According to DFT-PBE, trigonal MnNiAs2 in P-3m1 (-1.2% biaxial strain in the (0001) plane) (remark: not the ground state) has a strain normal to the (0001) plane of 1.220 %.
According to rev-vdW-DF2, h-BN in P6_3/mmc (-1% biaxial strain in the (0001) plane) has a strain normal to the (0001) plane of -0.160 %.
At the PBE+D3(BJ) level, 2H-WSe2 (-0.5% biaxial strain in the (0001) plane) shows a strain normal to the (0001) plane of 0.202 %.
According to DFT-PBE, hexagonal YAgO2 in P6_3/mmc (+2.4% biaxial strain in the (0001) plane) has a strain normal to the (0001) plane of -1.391 %.